Simulation summary

[r2SCAN meta-GGA] amorphous In-Ga-Zn oxide (In:Ga:Zn = 1:3:2), Zn atom (bonded to 4 O; 2.28 Å from the defect) at an O vacancy (charge 0; the missing O was bonded to 2 In and 2 Zn; nearest metals Zn at 1.4 Å, In at 1.8 Å, Zn at 2.3 Å, In at 3.1 Å and Zn at 3.2 Å) (remark: such values missed their lab check; a learned potential made the glass): ⁶⁷Zn quadrupole coupling C_Q (eQV_zz/h) = -28.7 MHz, asymmetry ηQ of the quadrupole coupling tensor = 0.60
[LAK on r²SCAN geometries] a-In–Ga–Zn–O with cation ratio In:Ga:Zn = 2:1:3, Zn atom (bonded to 3 O at 1.81 to 2.02 Å), defect-free, quenched sample 5 (remark: such values missed their lab check; a learned potential made the glass): ⁶⁷Zn quadrupole coupling C_Q (eQV_zz/h) = 51.6 MHz
[HSE06 on r²SCAN geometries] amorphous In-Ga-Zn oxide (In:Ga:Zn = 1:1:2), Zn atom (bonded to 3 O; 3.65 Å from the defect) at interstitial H (charge +1; as a hydroxyl; nearest metals Zn at 2.4 Å, Zn at 2.6 Å, Ga at 2.6 Å, In at 2.8 Å and Ga at 2.8 Å) (remark: such values missed their lab check; a learned potential made the glass): ⁶⁷Zn quadrupole coupling C_Q (eQV_zz/h) = 53.8 MHz
[r2SCAN meta-GGA] amorphous In-Zn oxide (In:Zn = 2:1), Zn atom (bonded to 5 O; 3.34 Å from the defect) at an O vacancy (charge 0; the missing O was bonded to 3 In; nearest metals In at 1.7 Å, In at 2.3 Å, In at 2.5 Å, In at 3.0 Å and In at 3.2 Å) (remark: such values missed their lab check; a learned potential made the glass; the structure isn't a minimum in HSE06; the sign means little, as η is near 1): ⁶⁷Zn quadrupole coupling C_Q (eQV_zz/h) = 20.1 MHz, asymmetry ηQ of the quadrupole coupling tensor = 0.96
[LAK on r²SCAN geometries] amorphous Ga-Zn oxide (Ga:Zn = 2:1), Zn atom (bonded to 5 O; to 4 O without the defect; 3.34 Å from the defect) at an O vacancy with one H 3.6 Å away (charge -1; as H on metal; the missing O was bonded to 2 Ga and 1 Zn; the metals nearest to the vacant site are Ga at 1.5 Å, Ga at 1.6 Å, Zn at 2.1 Å, Ga at 3.2 Å and Ga at 3.2 Å) (remark: such values missed their lab check; a learned potential made the glass; metals trap two of the electrons; includes a lasting rearrangement of the glass; the sign means little, as η is near 1): ⁶⁷Zn quadrupole coupling C_Q (eQV_zz/h) = 16.3 MHz
[LAK on r²SCAN geometries] amorphous In-Ga-Zn oxide (In:Ga:Zn = 3:2:1), Zn atom (bonded to 5 O; 2.64 Å from the defect) at an O vacancy holding one H (charge -1; as H on metal; the missing O was bonded to 1 In, 2 Ga and 1 Zn; nearest metals Ga at 1.8 Å, In at 1.9 Å, Ga at 2.3 Å, Zn at 2.3 Å and Ga at 3.5 Å) (remark: such values missed their lab check; a learned potential made the glass; metals trap two of the electrons, and in HSE06 such forms are almost never as stable as charge +1): ⁶⁷Zn quadrupole coupling C_Q (eQV_zz/h) = 13.5 MHz
[HSE06 on r²SCAN geometries] amorphous In-Ga-Zn oxide (In:Ga:Zn = 4:1:1), Zn atom (bonded to 5 O; 3.50 Å from the defect) at an O vacancy holding one H (charge -1; as H on metal; the missing O was bonded to 3 In; nearest metals In at 1.4 Å, In at 2.2 Å, In at 2.6 Å, In at 3.6 Å and Ga at 3.8 Å) (remark: such values missed their lab check; a learned potential made the glass; metals trap two of the electrons, and in HSE06 such forms are almost never as stable as charge +1; includes a lasting rearrangement of the glass): ⁶⁷Zn quadrupole coupling C_Q (eQV_zz/h) = 14.9 MHz
[HSE06 on r²SCAN geometries] amorphous In-Zn oxide (In:Zn = 1:5), Zn atom (bonded to 4 O; 3.72 Å from the defect) at interstitial H (charge -1; as a hydroxyl; nearest metals Zn at 2.3 Å, Zn at 2.3 Å, Zn at 2.5 Å, Zn at 2.5 Å and In at 2.6 Å) (remark: such values missed their lab check; a learned potential made the glass; it may ionize in a larger cell; metals trap two of the electrons, and in HSE06 such forms are almost never as stable as charge +1): ⁶⁷Zn quadrupole coupling C_Q (eQV_zz/h) = 22.5 MHz